{"formula": "Hg4Cu2Sc3", "sg": "P-6", "xc": "r2SCAN meta-GGA", "formation energy per atom [eV per atom]": -0.3}
{"formula": "WLa6O12", "sg": "R-3", "xc": "AMSET without the carriers' screening of phonons (r2SCAN's bands fitted to HSE06's, with spin-orbit coupling)", "μ_e (AMSET, 900 K) [cm²/Vs]": 0.0, "maximum n-type power factor at 900 K (AMSET) [μW/(cm K²)]": 0.2, "AMSET thermopower at n = 10¹⁹ cm⁻³ and T = 900 K [uV/K]": -592, "ZT at optimal n-type doping (T = 900 K, assumed κ_L)": 0.02, "μ_e (AMSET, 900 K, second-best axis) [cm²/Vs]": 0.0, "polar optical phonon scattering rate of electrons in the pure crystal at 900 K [per ps]": 400.1}
{"formula": "Cu3Mo2O10H2", "sg": "P-1", "xc": "r2SCAN+U with independent particles and r2SCAN+U's gap", "difference in optical absorption threshold between polarizations [eV]": 0.17, "electronic contribution to the relative permittivity at the independent-particle level": 4.43, "α at λ = 589 nm [per μm]": 0.00, "maximum theoretical power conversion efficiency (PCE) of a solar absorber layer 50 nm thick [%]": 3.6}
{"formula": "Ni5Cs6F16", "sg": "Cmce", "xc": "r2SCAN meta-GGA", "maximum on-site magnetic moment [μ_B]": 1.70, "saturation magnetic polarisation J_s [T]": 0.00, "energy by which FM order is favored over the best competing order [meV per magnetic atom]": -13}
{"formula": "MgSbO3", "sg": "R3", "xc": "r2SCAN meta-GGA", "bulk modulus [GPa]": 127}
{"formula": "CuIn5S8", "sg": "C2", "xc": "r2SCAN+rVV10", "volume per atom [Å^3/atom]": 24}
{"formula": "TcCr8", "sg": "R-3", "xc": "r2SCAN meta-GGA", "bulk modulus [GPa]": 134}
{"formula": "GaNaTe2", "sg": "I4/mcm", "xc": "AMSET without the carriers' screening of phonons (r2SCAN's bands fitted to HSE06's, with spin-orbit coupling)", "relative contribution of polar optical phonons to electron scattering in the pure crystal at 600 K [%]": 100, "n-type power factor anisotropy at 600 K (AMSET, best-axis peak over worst-axis value at the same doping)": 1.3, "n-type PF_max at 600 K (AMSET, best axis) [μW/(cm K²)]": 4.8, "electrical conductivity σ calculated with AMSET for 10¹⁹ cm⁻³ electron doping at 600 K [S/cm]": 78, "AMSET-calculated mobility at 600 K for an electron concentration of 10¹⁹ cm⁻³ [cm²/Vs]": 49}
{"formula": "Sc6MnBi2", "sg": "P-62m", "xc": "r2SCAN meta-GGA", "maximum on-site magnetic moment [μ_B]": 3.51, "saturation magnetic polarisation J_s [T]": 0.07, "magnitude of the spin polarisation P at the Fermi energy [%]": 14, "energy by which FM order is favored over the best competing order [meV per magnetic atom]": 59}
{"formula": "ZrYN2", "sg": "R-3m", "xc": "linear response in r2SCAN", "λ_e-ph": 0.46}
{"formula": "SnZr2Y", "sg": "Fm-3m", "xc": "r2SCAN meta-GGA", "remark": "the magnetic order is undecided", "maximum on-site magnetic moment [μ_B]": 0.40, "saturation magnetic polarisation J_s [T]": 0.00, "magnitude of the spin polarisation P at the Fermi energy [%]": 0.00, "energy by which FM order is favored over the best competing order [meV per magnetic atom]": -2}
{"formula": "CuS2Br6(01-1) slab", "sg": "P-1", "xc": "r2SCAN+rVV10", "surface energy [J/m^2]": 0.2}